First-principles data

| crystal | system | theory | remark | Rice–Wang change in the work of separation per antisite atom on the TiSi2 fracture surface (negative if embrittling) [eV] | change in W_sep per unit area, antisite on the TiSi2 side after fracture [J/m2] |
|---|---|---|---|---|---|
| Si→Ti substitution at the coincident-site-lattice interface of C54 TiSi2(001) and TiN(111) with N termination | one antisite atom per 1.38 nm², matched at 7:19 surface cells, rotated by 4.2°, TiN strained by -3.1% and -3.6%, with a the shortest axis and c the longest | DFT (r2SCAN) | this method missed its lab check; an idealized interface, with no sites tried inside the TiN; the fracture surfaces are metastable; the host has moments that may be an artifact; the conductor would break within itself first | 1.79 | 0.21 |